{"compound": "α-cristobalite SiO2(101) surface with 4.9 single silanol groups per nm²", "system": "gain peak (mostly the O-H stretch of weakly hydrogen-bonded OH bonded to Si) in the infrared difference spectrum (after less before, reacting groups only, field normal to the surface, 20 cm-1 line width) of the step Al-O-H* + HfCl4 → Al-O-HfCl3* + HCl (earlier: AlMe3 monomer binds at O-H and loses Me as CH4, then H2O replaces the grafted group's Me with OH, releasing CH4 (twice)), 1.6 nm² supercell", "method": "r2SCAN+rVV10", "remark": "not checked against measurements; the product may have lower forms", "IR intensity gain per cell, expressed as a single line of equal peak height [km/mol]": 58}
{"compound": "hydroxylated α-Al2O3(0001) surface with 15.3 bridging OH groups per nm²", "system": "gain peak (mostly the bend of CH bonded to two C and Ru) in the infrared difference spectrum (after less before, reacting groups only, field normal to the surface, 20 cm-1 line width) of the step Ru(chd)(CO)3 → Ru(chd)(CO)2* + CO (chd = 1,3-cyclohexadiene), 1.4 nm² supercell", "method": "r2SCAN+rVV10", "remark": "not checked against measurements; the product may have lower forms", "IR intensity gain per cell, expressed as a single line of equal peak height [km/mol]": 1.7}